I2Br in C2, +1% uniaxial strain along [100], other dimensions held by GLLB-SC → conduction-band effective mass 0.84 m_e